DFT results

Compound, Symmetry, Functional, net magnetic moment μ [Bohr magnetons per atom]
Ni8LiCu3, P-3m1, mBEEF, 0.43